gaseous NiCl2(tmeda)⁻, doublet, rearranged, anion of: dichloro(tetramethylethylenediamine)nickel | ωB97X-D3(BJ) | Ni Hirshfeld charge -0.05 e | Hirshfeld q_min(Cl) -0.48 e | highest q_Hirshfeld among the Cl atoms -0.45 e | Hirshfeld spin density on Ni 0.94 | per-atom Cl Hirshfeld spin population 0.02